{"compound": "m-hafnium(IV) oxide", "system": "Sc_Hf-W_Hf associate, charge -1, spin 1, about C1 symmetry, nucleus: O with 1 W at 1.99 Å, 1 Hf at 2.03 Å and 1 Sc at 2.17 Å, 1.99 Å from the atom with the most spin", "method": "hybrid DFT (HSE06)", "isotropic hyperfine parameter a for ¹⁷O [MHz]": 0.01, "axial component of the ¹⁷O hyperfine tensor, (A∥ − A_iso)/2 [MHz]": -2.72, "nuclear quadrupole coupling constant of ¹⁷O [MHz]": -2.49, "asymmetry parameter of the electric-field-gradient (EFG) tensor": 0.59, "local spin population from Voronoi analysis [electrons]": 0.062, "integrated p spin density inside the atomic PAW sphere [electrons]": 0.016}
{"compound": "HfZrO4", "space_group": "Pc", "system": "Al on Hf's site next to interstitial H, polar orthorhombic phase, Hf and Zr in alternate (001) planes, charge +1, spin 1/2, about C1 symmetry, nucleus: O with 1 Hf at 2.13 Å, 1 Al at 2.14 Å and 1 Zr at 2.28 Å, with the most spin", "method": "hybrid DFT (HSE06)", "remark": "a lower, rearranged state exists", "isotropic hyperfine parameter a for ¹⁷O [MHz]": -48.3, "axial component of the ¹⁷O hyperfine tensor, (A∥ − A_iso)/2 [MHz]": -123, "nuclear quadrupole coupling constant of ¹⁷O [MHz]": -13.6, "asymmetry parameter of the electric-field-gradient (EFG) tensor": 0.05, "local spin population from Voronoi analysis [electrons]": 0.817, "local s-channel spin population (PAW-sphere projection) [electrons]": 0.012}
{"compound": "α-Al2O3", "space_group": "R-3c", "system": "N on O's site next to interstitial Cu, charge +3, spin 3/2, about C1 symmetry, nucleus: O with 4 Al at 1.90 to 2.12 Å and 1 Cu at 1.91 Å, 2.73 Å from the atom with the most spin", "method": "PBEsol on HSE06 geometries", "isotropic hyperfine parameter a for ¹⁷O [MHz]": -11.6, "axial component of the ¹⁷O hyperfine tensor, (A∥ − A_iso)/2 [MHz]": -10.5, "nuclear quadrupole coupling constant of ¹⁷O [MHz]": -3.50, "local spin population from Voronoi analysis [electrons]": 0.179}
{"compound": "monoclinic zirconium(IV) oxide", "system": "Cr_Zr, charge -1, spin 3/2, about C1 symmetry, nucleus: O with 1 Cr at 1.94 Å and 2 Zr at 2.05 to 2.07 Å, 1.94 Å from the atom with the most spin", "method": "hybrid DFT (HSE06)", "isotropic hyperfine parameter a for ¹⁷O [MHz]": 2.51, "axial component of the ¹⁷O hyperfine tensor, (A∥ − A_iso)/2 [MHz]": 2.06, "nuclear quadrupole coupling constant of ¹⁷O [MHz]": -1.94, "asymmetry parameter of the electric-field-gradient (EFG) tensor": 0.69, "local spin population from Voronoi analysis [electrons]": 0.007, "local s-channel spin population (PAW-sphere projection) [electrons]": -0.001}